Computed values

Q: What does r²SCAN give for Mg$_5$Ga$_4$ [C2/m]?
A: The abs. cross section per particle volume (small sphere in water, 400–700 nm) is 8.4 μm²/μm³ and the abs. cross section per particle volume (small sphere in water, 700–1350 nm) is 4.5 μm²/μm³.